DFT results

TASK run on phosphorus on the indium site near the Al2O3/InP(001) interface (In-terminated InP), 0.4 Å deep in InP, measured from interface 1 (upper cation-terminated (001) face of InP against Al2O3), 3 O + 2 P neighbours (remark: one site in one model; a charge may be bound only by the small cell; the same calculation in HSE06 missed its lab check) finished: energy of the 0/-2 transition level relative to the valence-band edge of InP = 1.42 eV